DFT results

formula & space group & method & excess enthalpy over a mechanical mixture of R-3m RbPt2Se3 and R-3m RbPt2S3 [meV atom⁻¹] \\
\hline
Rb2Pt4SeS5 & Cm, No. 8 & DFT-PBEsol & 2.061 \\